Simulation summary

formula, system, theory, remark, film energy relative to the polar orthorhombic phase (Pca2_1) film [meV per formula unit]
polar orthorhombic (Pca21) Hf0.5Zr0.5O2 with Ga on 6.25% of the cation sites and compensating vacancies on 1.56% of the O sites, "coherent with the (001) plane of the polar phase at -3% biaxial strain, in its own most stable orientation, one SQS supercell (Hf15Zr15Ga2O63)", HSE06 on r2SCAN+rVV10 geometries, not checked against measurements, -62.7